- BiMnVO5 (P-1): r2SCAN+U magnetic moment 0.00 μB/atom
- 6H-carborundum, v_Si, Wyckoff site 2b, x = 1/3, y = 2/3, z = 0.17: HSE transition level above valence band (+2/+1) 1.43 eV, transition level below conduction band (+2/+1) 1.49 eV
- BaAl2Sb2O7 (R32), v_O, site (-0.0, 0.59, 0.07), multiplicity 18, Wyckoff letter f: DD-RSH-CAM transition level above valence band (-1/-2) 5.50 eV, transition level below conduction band (-1/-2) 0.29 eV
- KInBr4 (potassium tetrabromoindate) (Pnna), H_i: HSE transition level above valence band (+1/-1) 2.77 eV, transition level below conduction band (+1/-1) 1.33 eV
- BaFeTeO6 (C2): r²SCAN volume 14.9 Å³/atom
- scheelite-type calcium wolframate, W_Ca: HSE transition level above valence band (+4/+3) 1.41 eV, transition level below conduction band (+4/+3) 4.27 eV, transition level above valence band (+3/+2) 2.81 eV, transition level below conduction band (+3/+2) 2.88 eV, transition level above valence band (+2/+1) 4.10 eV, transition level below conduction band (+2/+1) 1.59 eV
- double perovskite tricalcium tellurate, Te_Ca, site 2a: 0 0 0: HSE transition level above valence band (+4/+2) 1.66 eV, transition level below conduction band (+4/+2) 3.79 eV, transition level above valence band (+2/0) 3.56 eV, transition level below conduction band (+2/0) 1.90 eV, transition level above valence band (0/-2) 3.81 eV, transition level below conduction band (0/-2) 1.65 eV
- BaMg2Ti2O7 (Imm2), (010) surface, ending in half a plane of BaO over TiO2: r²SCAN outer atoms move out from slab middle (Ba) -0.29 Å, outer atoms move out from slab middle (O) -0.09 Å